ZnAl2O4 (Fd-3m): calculated and measured properties

Lattice thermal conductivity at 300 K: calculated: Boltzmann equation in PET-MAD, on a structure that the potential relaxed and DFT didn't, by the Boltzmann equation in a learned potential 25.79 W/(m K) | measured: 27.3 W/(m K) (thermal conductivity, ceramic, 97.0% dense, xenon flash)